First-principles data

| Formula | System | Theory | Remark | Stable charge state at the VBM of amorphous InGa$_{3}$Zn$_{2}$O$_{8}$ [e] | Stable charge state with the Fermi level at the conduction band minimum of a-InGa$_{3}$Zn$_{2}$O$_{8}$ [e] |
|---|---|---|---|---|---|
| oxygen-vacancy–nitrogen complex near the interface of an amorphous HfO$_{2}$ film on amorphous InGa$_{3}$Zn$_{2}$O$_{8}$ | 5.8 Å from interface 1 on the amorphous HfO$_{2}$ side | HISS | one site in one model; shallow levels aren't counted; includes a wider rearrangement of the stack | 4 | -1 |
| an O vacancy with added NH near the interface of amorphous Al2O3 on amorphous InGa3Zn2O8 | 0.3 Å into the amorphous InGa3Zn2O8 from interface 1 | HSE06 | one site in one model; shallow levels aren't counted; the passivant doesn't stay bonded at the defect | 2 | 0.00 |